At the HSE06@PBE level, a sheet of W2SSe3 (Pmn21) (1 layer) (remark: doubtful) shows an electron affinity χ of 3.40 eV.

According to GGA-PBE, Ga$_{\mathrm{Mg}}$ in MgGeO$_{3}$ ilmenite (1 in every 8 substituted) has a lattice constant a of 5.043 angstrom, a lattice constant c of 13.95 angstrom, an avg. dopant–NN distance (6 neighbors) of 2.108 angstrom and a relative change in volume per atom of 1.470 %.

At the GGA-PBEsol level, LiAg$_{3}$ (Pm-3m, #221) shows a mean atomic volume of 16.0 Å^3/atom.

According to GGA-PBEsol, MoCoSi (F-43m) has a lattice constant a of 5.490 angstrom.

At the WC level, LiCuBi2O6 (R32) shows a ΔH$_{f}$ of -1.02 eV per atom.

According to HSE06@PBE, a nanosheet of Zr$_{3}$Se$_{2}$S$_{4}$ (P-1, #2) (1 layer thick) has a calculated direct band gap of 2.521 eV.

According to revPBE+D3, Na$_{2}$ZnSiO$_{4}$ (Pc, #7) (remark: doubtful: it includes the strain energy of another functional's geometry) has a ΔH$_{f}$ of -2.12 eV per atom.

At the r²SCAN level, P$_{\mathrm{S}}$ (next to 3 Hf) in ordered Hf$_{0.5}$Zr$_{0.5}$S$_{2}$ (P-3m1, #164) (doped at 1 in 16, biaxially strained by +1.5% in the (0001) plane) (remark: doubtful) shows a M$_{tot}$ per cell of 0.312 μ_B and a largest atomic spin magnetic moment of 0.087 μ_B.

At the GGA-PBEsol level, S$_{\mathrm{N}}$ (next to 4 Mo and 2 Nb) in NbMoN$_{2}$ (Imm2, #44) (12.5% S substitution) shows an average DOS within approximately ±0.4 eV of the Fermi level of 0.425 states/eV per atom.

According to PBE+D3(BJ), W$_{3}$MoSe$_{4}$Te$_{3}$S (Pm, #6) has a ΔH$_{f}$ of -0.43 eV per atom.

At the r2SCAN+rVV10 level, MgZn2Si3N6 (Cm) shows a ΔH$_{f}$ of -0.82 eV per atom.

According to vdW-DF-cx, neutral F$_{\mathrm{i}}$ in ordered GaSe$_{0.5}$S$_{0.5}$ (P-6m2, #187) (32-atom supercell) (remark: doubtful) has a M$_{tot}$ per cell of 0.148 μ_B and a largest atomic spin magnetic moment of 0.023 μ_B.

At the GGA-PBE level, the (110) surface of HfTi2Fe (P4/mmm) (8.4 Å film) (remark: doubtful) shows a calculated band gap of 0.00 eV.

According to r²SCAN, Ti$_{2}$AuCu(110) surface (P4mm, #99) (d$_{slab}$ = 6.8 Å) has an average DOS within approximately ±0.2 eV of the Fermi level of 0.928 states/eV per atom.

At the GGA-PBEsol level, ordered Ga$_{0.8}$Al$_{0.2}$As(100) surface (I-4, #82) (d$_{slab}$ = 9.0 Å) shows a surface formation energy of 0.97 J/m^2.

According to MS2, Ga$_{\mathrm{Si}}$ in ZrSiO$_{4}$ (C2, #5) (25% Ga substitution) has a M$_{tot}$ per cell of 1 μ_B and a largest atomic spin magnetic moment of 0.427 μ_B.